DFT results

Compound; Case; Method; Remark; Area-normalised count of contacts from film hafnium to electrode oxygen [per nm²]; Shortest distance from a film hafnium atom to an electrode oxygen atom [angstrom]; Mean contact distance between the film's hafnium and the electrode's oxygen atoms [angstrom]; Area-normalised count of contacts from film zirconium to electrode iridium [per nm²]; Shortest distance from a film zirconium atom to an electrode iridium atom [angstrom]; Mean contact distance between the film's zirconium and the electrode's iridium atoms [angstrom]
ferroelectric Pca2_1 Hf0.5Zr0.5O2(001) film sandwiched between O-terminated IrO2(100) electrodes under short-circuit conditions; 8 cation planes thick, ordered alloy, rutile IrO2 strained to fit the film, abrupt single-domain model, polarization counted from cubic fluorite, with 1/2 O added and 1/2 H added for each outermost cation at its top interface, polarized toward the top interface, at the interface that the polarization points away from; r2SCAN+rVV10; "not checked against measurements; the film reconstructed here"; 6.3; 2.21; 2.45; 7.6; 2.95; 3.41